Simulation summary

## SrCaCdP2 (space group Cmc21, #36), NM calculation
r²SCAN results
calculated least direct gap: 1.50 eV

## Pd3Pb2As (space group Cmc21)
r²SCAN results
magnetic moment: 0.00 μB per atom

## Ag8GaAl2 (space group C2/m)
r²SCAN results
formation energy: -0.02 eV per atom

## Na2Mg3SnS6 (space group C2/m, #12)
HSE results
formation energy: -1.24 eV per atom

## sulvanite Cu3NbS4(100) slab (space group P-43m, #215)
r²SCAN results
surface energy: 0.49 J/m²

## Sr3Ag3In8 (space group Immm)
r²SCAN results
calculated band gap: 0.00 eV

## Na3AlAs2 (space group Ibam)
r²SCAN results
volume: 24.1 Å³ per atom

## Mg2ZnS3 (space group Cmc21), (010) surface
r2SCAN+rVV10 results
surface energy: 0.68 J/m²

## Sc2GeSe(101) slab (space group I41/amd, #141)
r2SCAN+rVV10 results
work function: 3.74 eV

## Y5Si4(100) slab (space group Pnma, #62)
r²SCAN results
work function: 3.20 eV

## CuAlTe2 (space group I-42d)
HSE06+D3 results
calculated least direct gap: 2.26 eV
density: 5.46 g/cm³
energy above competing phases: -46 meV/atom
measured: band gap = 2.06 eV, density = 5.5 g/cm³ (chalcopyrite)

## Na4Ge2Se5 (space group P-1)
r2SCAN+rVV10 results
shear modulus: 18 GPa
Young's modulus: 44 GPa

## ScMn2Al5(116) slab (space group I4/mmm, #139)
r²SCAN results
surface energy: 1.60 J/m²

## TiTa5C3 (space group C2/m), (10-1) surface
r²SCAN results
work function: 3.68 eV

## Rb2InGe4As7 (space group Cm, #8)
r²SCAN results
calculated band gap: 0.48 eV

## HfSnO3 (space group Pbam), (010) surface
band alignment (HSE06, as a correction to r2SCAN) results
barrier for electrons from GaAs by HSE06: 2.18 eV
barrier for holes from GaAs by HSE06: -0.20 eV
limiting barrier from GaAs by HSE06 at the most stable face: -0.20 eV